{"formula": "bond cleavage in NH3* to yield NH2* and H* on Rh(211) with an acetylacetonate adlayer of 1.7 ligands nm⁻²", "case": "1.78 nm² cell, acac: acetylacetonate", "xc": "rev-vdW-DF2", "remark": "this method missed its lab check on clean surfaces' barriers; the clean surface's cell may differ in width", "energy of the transition state less that on the clean surface, both relative to the gas [eV]": 0.09}
{"formula": "bond cleavage in N2H4* to yield NH2NH* and H* on Ir(211) with an acetylacetonate adlayer of 1.6 ligands nm⁻²", "case": "1.82 nm² cell, acac: acetylacetonate", "xc": "RPBE//rev-vdW-DF2", "remark": "the layer has a lower arrangement that the search missed; the layer rearranges into a lower form than its reference; the search may have missed a lower arrangement of the layer; the clean surface's cell may differ in width", "energy of the transition state less that on the clean surface, both relative to the gas [eV]": -0.15}
{"formula": "CpRu(CO)2Et* → CpRu(CO)2(C2H4)* + H* on Ru(10-15) with 8.9 NH per nm² preadsorbed", "case": "1.69 nm² cell", "xc": "rev-vdW-DF2", "remark": "this method missed its lab check on clean surfaces' barriers; it binds differently on the clean surface", "energy of the transition state less that on the clean surface, both relative to the gas [eV]": 1.45}